{"formula": "La7In", "sg": "Fm-3m, cubic", "case": "Ga replacing In, 1-in-4 replacement", "xc": "DFT (LDA)", "remark": "doubtful: it includes the strain energy of another functional's geometry", "substitution energy [eV]": 0.43}
{"formula": "cubic barium disilicide", "case": "Sc replacing Ba, 1-in-8 replacement", "xc": "DFT-PBEsol", "substitution energy [eV]": 1.15}
{"formula": "MnZnGa2", "sg": "P4/mmm, tetragonal", "case": "Cu replacing Zn, 1-in-8 replacement", "xc": "DFT-HSE06", "substitution energy [eV]": -0.14}
{"formula": "Zr2TiSnTe8", "sg": "P2/m, monoclinic", "case": "As replacing Te (next to 1 Sn, 1 Ti and 1 Zr), 1-in-16 replacement", "xc": "DFT (LDA)", "remark": "doubtful: it includes the strain energy of another functional's geometry", "substitution energy [eV]": 0.90}
{"formula": "GeHfO3", "sg": "R3m", "case": "V substituting for Hf, 1 in 9", "xc": "DFT-PBEsol", "remark": "doubtful", "substitution energy [eV]": 3.87}
{"formula": "IrPtNi4Al6", "sg": "P1, triclinic", "case": "Hg replacing Al (site 4 of 6), 1-in-18 replacement", "xc": "DFT (LDA)", "remark": "doubtful: it includes the strain energy of another functional's geometry", "substitution energy [eV]": 1.68}
{"formula": "kesterite-type CZTS", "case": "Co replacing Zn, 1-in-4 replacement", "xc": "PET-OMat-S (machine-learned potential)", "substitution energy [eV]": 1.12}
{"formula": "Ta2WMoCo8", "sg": "P3m1, trigonal", "case": "Zr replacing Ta (next to 12 Co, 3 Ta and 1 W), 1-in-6 replacement", "xc": "DFT-r2SCAN", "substitution energy [eV]": -0.05}
{"formula": "Na2Ge3P3", "sg": "P-1, triclinic", "case": "Ba replacing Na (12-fold site), 1-in-8 replacement", "xc": "SCAN", "remark": "doubtful: it includes the strain energy of another functional's geometry", "substitution energy [eV]": -0.36}
{"formula": "TiN3Cl3", "sg": "P-1, triclinic", "case": "S replacing Cl (site 2 of 3), 1-in-12 replacement", "xc": "DFT (LDA)", "remark": "doubtful: it includes the strain energy of another functional's geometry", "substitution energy [eV]": 2.77}
{"formula": "InGaSe2", "sg": "P-6m2", "case": "S substituting for Se (site 2 of 4), 1 in 24", "xc": "DFT (LDA)", "remark": "doubtful: it includes the strain energy of another functional's geometry", "substitution energy [eV]": -0.23}
{"formula": "Ta4Mo2RuCo", "sg": "R-3m", "case": "W substituting for Mo, 1 in 8", "xc": "r2SCAN+rVV10", "substitution energy [eV]": 0.30}
{"formula": "rubidium hexafluorozirconate", "sg": "P-3m1, trigonal", "case": "Cl replacing F, 1-in-18 replacement", "xc": "DFT-HSE06", "substitution energy [eV]": 2.33}
{"formula": "Ga7BAs4Sb4", "sg": "Amm2, orthorhombic", "case": "S replacing As (site 1 of 3), 1-in-8 replacement", "xc": "DFT-HSE06", "remark": "doubtful: it includes the strain energy of another functional's geometry", "substitution energy [eV]": 0.65}
{"formula": "6R-TaSe2", "sg": "R3m", "case": "Pt substituting for Ta (site 1 of 2), 1 in 8", "xc": "rVV10", "substitution energy [eV]": 1.68}
{"formula": "rock-salt tantalum carbide", "case": "Pt replacing Ta, 1-in-16 replacement", "xc": "DFT-HSE06", "substitution energy [eV]": 5.83}
{"formula": "Hg3Zn3SeTe5", "sg": "Pm", "case": "Au substituting for Hg (site 3 of 3), 1 in 6", "xc": "DFT (LDA)", "remark": "doubtful: it includes the strain energy of another functional's geometry", "substitution energy [eV]": 0.62}
{"formula": "NbS", "sg": "P3m1", "case": "Zr substituting for Nb, 1 in 18", "xc": "r2SCAN+D3(BJ)", "substitution energy [eV]": -1.40}
{"formula": "CaZr2TeO8", "sg": "Cmmm, orthorhombic", "case": "Ba replacing Ca, 1-in-4 replacement", "xc": "DFT-PBEsol", "substitution energy [eV]": 2.22}
{"formula": "ordered Ga0.25Al0.75As", "sg": "I-42m, tetragonal", "case": "Cd replacing Al (site 1 of 2), 1-in-12 replacement", "xc": "LAK", "remark": "doubtful: it includes the strain energy of another functional's geometry", "substitution energy [eV]": 1.67}
{"formula": "ordered Sc0.625Ga0.375N", "sg": "P2/m, monoclinic", "case": "Sn replacing Ga (site 2 of 2), 1-in-6 replacement", "xc": "DFT-PBEsol", "substitution energy [eV]": 1.32}
{"formula": "PbSi3", "sg": "P-4m2, tetragonal", "case": "Ga replacing Pb, 1-in-8 replacement", "xc": "optB88-vdW", "substitution energy [eV]": -0.80}
{"formula": "Sr2Bi3", "sg": "C2/m, monoclinic", "case": "Ag replacing Bi (9-fold site), 1-in-15 replacement", "xc": "PET-MAD-S 1.6 (machine-learned potential)", "substitution energy [eV]": 0.39}
{"formula": "Al7P6As", "sg": "Imm2, orthorhombic", "case": "Sn replacing Al (site 1 of 4), 1-in-14 replacement", "xc": "DFT (LDA)", "remark": "doubtful: it includes the strain energy of another functional's geometry", "substitution energy [eV]": 1.91}